First-principles data

r2SCAN+D3(BJ) run on Hf3Zr2S6Se4 (P3m1, #156) finished: hole effective mass (harmonic mean over directions) = 0.284 m0
r2SCAN run on Pb3ZnSTe3 (R3m, #160) finished: hole effective mass (harmonic mean over directions) = 0.458 m0
PBEsol run on CsTlAg2Br3Cl (P1, #1) finished: hole effective mass (harmonic mean over directions) = 0.833 m0, Hill shear modulus = 3.89 GPa, Young's modulus (Voigt–Reuss–Hill average) = 10.41 GPa, maximum zone-centre phonon frequency ω_max of the modelled cell = 277.5 1/cm, VRH Poisson's ratio = 0.337, longitudinal wave speed c_L in a polycrystal = 1.755 km s⁻¹
rVV10 run on TiAs2S6 (R3, #146) finished: hole effective mass (harmonic mean over directions) = 1.498 m0, Hill shear modulus = 12.02 GPa, Young's modulus (Voigt–Reuss–Hill average) = 29.99 GPa, elastic stiffness coefficient c11 = 54.29 GPa, elastic stiffness coefficient c12 = 19.49 GPa, elastic stiffness coefficient c13 = 2.63 GPa
PBEsol run on Sr6Bi3IBr2 (C2/m, #12) finished: hole effective mass (harmonic mean over directions) = 0.291 m0, Hill shear modulus = 13.04 GPa, Young's modulus (Voigt–Reuss–Hill average) = 32.90 GPa, maximum zone-centre phonon frequency ω_max of the modelled cell = 133.1 1/cm, ΔE_mix vs. R-3m Sr2BiI and R-3m Sr2BiBr = 4.014 meV/atom, VRH Poisson's ratio = 0.262
PBEsol run on B2CSe (I-42d, #122) finished: hole effective mass (harmonic mean over directions) = 0.347 m0, Hill shear modulus = 183.9 GPa, Young's modulus (Voigt–Reuss–Hill average) = 421.9 GPa, elastic stiffness coefficient c11 = 403.7 GPa, elastic stiffness coefficient c12 = 73.06 GPa
PBEsol run on LiScC (F-43m) finished: hole effective mass (harmonic mean over directions) = 0.905 m0, Hill shear modulus = 68.07 GPa, Young's modulus (Voigt–Reuss–Hill average) = 169.7 GPa, elastic stiffness coefficient c11 = 260.3 GPa, elastic stiffness coefficient c12 = 37.30 GPa
r2SCAN run on Ba4HfGe3O12 (P4/mmm, #123) (remark: doubtful) finished: hole effective mass (harmonic mean over directions) = 1.201 m0
MN15-L run on BeHgMg2Se4 (R3m) finished: hole effective mass (harmonic mean over directions) = 0.395 m0
PBEsol run on Ag2GaAlSe4 (I-4, #82) finished: hole effective mass (harmonic mean over directions) = 0.221 m0, Hill shear modulus = 18.25 GPa, Young's modulus (Voigt–Reuss–Hill average) = 49.80 GPa, elastic stiffness coefficient c11 = 79.77 GPa, elastic stiffness coefficient c12 = 54.32 GPa
r2SCAN+rVV10 run on Hf2PtS3Se3 (P3m1, #156) finished: hole effective mass (harmonic mean over directions) = 0.274 m0, Hill shear modulus = 29.60 GPa, Young's modulus (Voigt–Reuss–Hill average) = 71.68 GPa, elastic stiffness coefficient c11 = 156.1 GPa, elastic stiffness coefficient c12 = 34.14 GPa
r2SCAN run on TlHF2 (R-3m) finished: hole effective mass (harmonic mean over directions) = 3.219 m0